* Nb4B2SnTe (P-6m2), +2.4% uniaxial strain along [11-20]: r²SCAN+SOC calculated Eg 0.0 eV
* RhNaSe2 (P-3m1, trigonal): GGA-PBEsol ΔEf -0.7 eV per atom